Simulation summary

orthorhombic Hf2N5TiWZr (Imm2, No. 44) was studied in GGA-PBEsol (remark: doubtful: the cell and its end members may not have kept one structure), where its excess enthalpy over a mechanical mixture of Imm2 Hf2ZrTi2N5 and Imm2 Hf2ZrW2N5 equals 8.728 meV/atom.